Calculated properties

Crystal	System	Theory	Nearest-neighbor Re-Se distance (charge state +2) [Å]	Displacement of Re from the lattice site in charge state +2 [Å]	Nearest-neighbor Re-Se distance (charge state +1) [Å]	Displacement of Re from the lattice site in charge state +1 [Å]	Nearest-neighbor Re-Se distance (charge state 0) [Å]	Displacement of Re from the lattice site in charge state 0 [Å]
monoclinic arsenic(III) selenide	rhenium dopant on an arsenic site, on the 4e site with 3 Se neighbours at a mean 2.43 Å	DFT-HSE06	2.28	0.56	2.37	0.54	2.30	0.73